When La$_2$CoSb$_3$ (space group P$\bar{1}$, triclinic) is calculated with a learned potential, on a structure that the potential relaxed and DFT didn't, the volume of the MLFF-optimized structure without DFT optimization is 27.48 Å³/atom, the energy of formation ΔE$_f$ from a machine-learned interatomic potential at the geometry optimized with that potential rather than DFT is -0.931 eV/atom and the MLP-predicted formation energy with respect to competing phases for a structure relaxed by the MLP only, without DFT is 95 meV/atom. When TaMo$_2$Mn$_4$B$_4$ (space group I4/mmm, tetragonal) is calculated with a learned potential, on a structure that the potential relaxed and DFT didn't, the volume of the MLFF-optimized structure without DFT optimization is 10.42 Å³/atom, the energy of formation ΔE$_f$ from a machine-learned interatomic potential at the geometry optimized with that potential rather than DFT is -0.312 eV/atom and the MLP-predicted formation energy with respect to competing phases for a structure relaxed by the MLP only, without DFT is 141 meV/atom. We ran a learned potential, on a structure that the potential relaxed and DFT didn't on AlTi$_4$Mo$_{16}$S$_{32}$ (space group P$\bar{4}$3m, cubic) and found that its volume of the MLFF-optimized structure without DFT optimization is 17.90 Å³/atom, its energy of formation ΔE$_f$ from a machine-learned interatomic potential at the geometry optimized with that potential rather than DFT is -0.904 eV/atom and its MLP-predicted formation energy with respect to competing phases for a structure relaxed by the MLP only, without DFT is 117 meV/atom. We ran a learned potential, on a structure that the potential relaxed and DFT didn't on TaW$_2$Mn$_4$B$_4$ (space group I4/mmm, tetragonal) and found that its volume of the MLFF-optimized structure without DFT optimization is 10.42 Å³/atom, its energy of formation ΔE$_f$ from a machine-learned interatomic potential at the geometry optimized with that potential rather than DFT is -0.299 eV/atom and its MLP-predicted formation energy with respect to competing phases for a structure relaxed by the MLP only, without DFT is 125 meV/atom. We ran a learned potential, on a structure that the potential relaxed and DFT didn't on LaZn$_3$BiSb$_2$ (space group R3m, rhombohedral) and found that its volume of the MLFF-optimized structure without DFT optimization is 27.15 Å³/atom, its energy of formation ΔE$_f$ from a machine-learned interatomic potential at the geometry optimized with that potential rather than DFT is -0.394 eV/atom and its MLP-predicted formation energy with respect to competing phases for a structure relaxed by the MLP only, without DFT is 73 meV/atom. When Ca$_3$In$_2$ (space group P4$_1$32, cubic) is calculated with a learned potential, on a structure that the potential relaxed and DFT didn't, the volume of the MLFF-optimized structure without DFT optimization is 29.64 Å³/atom, the energy of formation ΔE$_f$ from a machine-learned interatomic potential at the geometry optimized with that potential rather than DFT is -0.342 eV/atom and the MLP-predicted formation energy with respect to competing phases for a structure relaxed by the MLP only, without DFT is 90 meV/atom. When V$_5$Rh$_3$ (space group Im$\bar{3}$m, cubic) is calculated with a learned potential, on a structure that the potential relaxed and DFT didn't, the volume of the MLFF-optimized structure without DFT optimization is 13.54 Å³/atom, the energy of formation ΔE$_f$ from a machine-learned interatomic potential at the geometry optimized with that potential rather than DFT is -0.282 eV/atom and the MLP-predicted formation energy with respect to competing phases for a structure relaxed by the MLP only, without DFT is 113 meV/atom. We ran a learned potential, on a structure that the potential relaxed and DFT didn't on Nb$_3$Co$_5$Sb$_4$ (space group P$\bar{4}$3m, cubic) and found that its volume of the MLFF-optimized structure without DFT optimization is 17.05 Å³/atom, its energy of formation ΔE$_f$ from a machine-learned interatomic potential at the geometry optimized with that potential rather than DFT is -0.267 eV/atom and its MLP-predicted formation energy with respect to competing phases for a structure relaxed by the MLP only, without DFT is 83 meV/atom.